DFT results

We ran HISS on La$_2$RhZn$_3$ in Pmm2 and found that its density of states within about 0.4 eV of the Fermi level is 0.596 states/eV per atom.

When a neutral Au-on-Al antisite in V4AuAlC2 in P-6m2 (32-atom cell, from the pure elements) is calculated with PBEsol, the formation energy is 0.26 eV.

We ran MACE-MPA-0 (machine-learned potential) on CaPdGa$_2$Ge in I4mm and found that its volume is 19.8 Å³ per atom.

When Si$_8$C$_6$SnGe in Pm is calculated with SCAN, the density of states within about 0.4 eV of the Fermi level is 0.137 states/eV per atom.

We ran PBEsol on a (001)-oriented film of FeCoNi (around 11 Å in thickness, indices relative to the ordered structure's axes, outermost Fe exchanged for Mn) (remark: doubtful) and found that its spin polarisation near the Fermi level is -65.18 %.

We ran AM05 on PtPdTc₂O₈ in P1̄, triclinic and found that its density of states within about 0.4 eV of the Fermi level is 0.587 states/eV per atom.

When Pt$_6$AgAu$_3$Cu$_4$ in P1 is calculated with PET-OMAD-S (machine-learned potential), the shear modulus (Hill average) is 43.08 GPa, the Young's modulus (Hill average) is 120.4 GPa, the highest zone-centre vibration of the computed cell is 204.6 cm⁻¹, the energy of mixing from Pt3Ag2Cu2 and Pt3Au2Cu2 in the C2/m structure is -1.924 meV/atom, the Poisson's ratio (Hill average) is 0.397 and the longitudinal speed of sound in a polycrystal is 3.818 km/s.

We ran r2SCAN+SOC on a substitutional B impurity at the C site (next to 3 Mo and 3 Zr) in Zr$_2$TiMoC$_4$ in R3m (site fraction 1/16) and found that its density of states within about 0.4 eV of the Fermi level is 0.249 states/eV per atom.